First-principles data

PBEsol gives a neutral germanium vacancy (next to 1 Ge and 4 Mn) in La2Mn3ZnGe4 (P-4m2, No. 115) (30-site supercell, all Δμ = 0 relative to the elemental phases) a formation energy E_f of 3.38 eV. HSE06 gives In5As3PSb (P1) a calculated band gap of 0.48 eV. MACE-MPA-0+D3(BJ) (machine-learned potential) predicts that a neutral Zn interstitial in Zn6STe5 (Pm) (24-atom cell, from the pure elements) has a formation energy E_f of 1.55 eV. HSE06 gives the (110) surface of Zr5Ti4Ir4 (I4/m, No. 87) (film 22.4 angstroms in thickness) an average DOS within approximately ±0.2 eV of the Fermi level of 0.532 states/eV per atom.